DFT results

Ta (#229), mixed 1/2⟨111⟩ dislocation (character angle 71°) with an Cl interstitial, Burgers vector 1/2⟨111⟩, line along ⟨111⟩, glide plane (110), one defect per 8.5 Å of line
functional: PBEsol
dNN(Cl) at the dislocation core: 2.36 angstrom
Löwdin charge on Cl at the dislocation core: 0.34 e
core-centre distance of the minimum-energy site: 1.5 angstrom
ΔV/V (Voronoi) of its most favorable site in the clean core: 4.2 %